DFT results

The (100) surface of Cs2AgCuBr6 in I4/mmm (3.7 Å film) was studied in HISS+SOC, where its theoretical smallest direct gap equals 1.511 eV.
A neutral Mg-on-Pd antisite (next to 8 Mg and 6 Pd) in Mg3HfPd4 in P4/mmm (32-atom cell, from the pure elements) was studied in r2SCAN+rVV10 (remark: doubtful: it includes the strain energy of another functional's geometry), where its energy of formation equals 1.25 eV.
Within HSE06, the (0001) surface of Fe4CoGa2 in R-3m (11.6 Å film) (remark: doubtful: it includes the strain energy of another functional's geometry) is found to have a surface formation energy of 2.34 J/m^2.
A 2D form of CdI2-type Te2Ti (1-layer) was studied in LDA, where its formation enthalpy equals -0.68 eV/atom.
Within HLE16, a Fe dopant on a Mg site (Fe_Mg) in MgO6Ta2 in P4_2/mnm (sublattice concentration 1/4) is found to have a net spin magnetic moment per cell of 4 Bohr magnetons and a maximum site-projected spin moment of 3.683 Bohr magnetons.
Within PBEsol, HfPdTi in Pnma is found to have a volume per atom of 17.9 Å³/atom.
An Ir dopant on an In site (Ir_In) (6-fold site) in In3Ni2 in P-3m1 (sublattice concentration 1/18) was studied in r2SCAN, where its average DOS within approximately ±0.4 eV of the Fermi level equals 0.461 states/eV per atom.
The (100) surface of As2Ga2InSb in I-4m2 (film thickness 8.4 Å) was studied in PBEsol, where its theoretical smallest direct gap equals 0.574 eV.
A neutral Ga monovacancy (V_Ga) (5-fold site) in Ga3RhSr in I4mm (25-site supercell, all Δμ = 0 relative to the elemental phases) was studied in r2SCAN+D3(BJ)-ATM, where its energy of formation equals 1.69 eV.
Fe substituting for Si in Hf5Si3 in P63/mcm (16.7% Fe) was studied in HSE06, where its average DOS within approximately ±0.4 eV of the Fermi level equals 0.415 states/eV per atom, its DOS spin polarization near EF equals 7.20 %, its net spin magnetic moment per cell equals 2.268 Bohr magnetons and its maximum site-projected spin moment equals 3.018 Bohr magnetons.
Within r2SCAN, As3Ge2PZn2 in C2 is found to have an a of 12.38 angstrom, a cell parameter along the b axis of 5.630 angstrom and a cell length c of 5.610 angstrom.
Within r2SCAN, the (110) surface of AlIr2SbTa2 in I-42d (film thickness 6.4 Å) is found to have a theoretical electronic band gap of 0.00 eV.
Within mBEEF, a 2D form of AlMnTe4 in P2/m (2-layer slab) is found to have a workfunction of 5.51 eV.
Mn2CoAl2B2 in Cmmm was studied in HSE12s (remark: doubtful: the run may have ended in a false, metastable or unconverged electronic or spin state), where its magnetic moment equals 0.46 μ_B/atom.
GeIrTa in P-43m was studied in r2SCAN, where its volume per atom equals 18.7 Å³/atom.
Within HSE12, the (101) surface of HfRu3Sc2 in P4/mmm (film thickness 9.1 Å) is found to have a workfunction of 3.58 eV.
Within PBEsol, La4FeRuRh2Ge8 in Cm is found to have a theoretical electronic band gap of 0.00 eV.
Ga2Pd6Sc in C2/m was studied in PET-OMAD-S (machine-learned potential), where its volume per atom equals 15.0 Å³/atom.
Within r2SCAN+rVV10, the (001) surface of C4OTi5 in Immm (film thickness 7.6 Å) is found to have a workfunction of 3.63 eV.
Within r2SCAN, a Co dopant on a Cu site (Co_Cu) in AuCuRh2Sc4 in R-3m (sublattice concentration 1/4) is found to have an a of 4.602 angstrom, a cell length c of 22.59 angstrom, a doped-site bond distance d_avg, averaged over the 8 nearest neighbours of 2.752 angstrom and a ΔV/V (per-atom volumes) of -0.658 %.
A (110) film of ZrPd2In (about 9 Å thick) was studied in v2-sregTM, where its average DOS within approximately ±0.2 eV of the Fermi level equals 0.695 states/eV per atom.
A neutral Sr monovacancy (V_Sr) (site 2 of 2) in MnN3Sr3 in Cmcm (28-site supercell) was studied in HSE06, where its theoretical largest eigenvalue gap in the neighborhood of the Fermi level equals 0.292 eV, its theoretical occupied-unoccupied gap equals 0.193 eV, its net spin magnetic moment per cell equals 0.000 Bohr magnetons and its maximum site-projected spin moment equals 1.831 Bohr magnetons.
In the lab, HfO2 (phase not stated) shows an electron affinity of 2.7 eV. Within TM, the (110) surface of monoclinic HfO2 in P2_1/c (film thickness 3.6 Å) is found to have an EA of 2.66 eV.
Within r2SCAN, a Zn dopant on an Al site (Zn_Al) in Al2CS in P-4m2 (sublattice concentration 1/16) is found to have an a of 3.449 angstrom, a cell length c of 5.118 angstrom, a doped-site bond distance d_avg, averaged over the 2 nearest neighbours of 2.060 angstrom and a ΔV/V (per-atom volumes) of 0.398 %.
Within N12, the (100) surface of MgGa2SiN4 in I-42m (11.4 Å film) is found to have an EA of 5.49 eV.
A vanadium dopant on a Nb site in NbNi5 in F-43m (sublattice concentration 1/4) was studied in PBEsol, where its substitution energy E_sub equals 1.13 eV.
A neutral Cu-on-Te antisite in Cu3VSe2Te2 in Cmm2 (32-atom cell) was studied in r2SCAN, where its mean outward displacement of first-shell atoms from the defect site equals 0.004 angstrom and its max. displacement of host atoms equals 0.085 angstrom.
The (010) surface of Sr2N2F in C2/c (6.3 Å film) was studied in PBEsol, where its surface formation energy equals 0.77 J/m^2.
A P dopant on a Te site (P_Te) (next to 2 Cu) in CuTe2Y in P2/m (sublattice concentration 1/16) was studied in r2SCAN, where its substitution energy E_sub equals 0.69 eV.
A Ge dopant on a Mo site (Ge_Mo) (6-fold site) in B2Mo3 in P4/mbm (4.17% Ge-doped) was studied in HSE06, where its average DOS within approximately ±0.4 eV of the Fermi level equals 0.391 states/eV per atom.
Within r2SCAN+SOC, the (100) surface of As4BeSn2Zn in I-4 (film thickness 11.4 Å) (remark: doubtful: it includes the strain energy of another functional's geometry) is found to have a surface formation energy of 0.86 J/m^2.
The (10-10) surface of Mg3Y3IrZn2 in P-62m (6.2 Å film) was studied in r2SCAN, where its surface formation energy equals 1.14 J/m^2.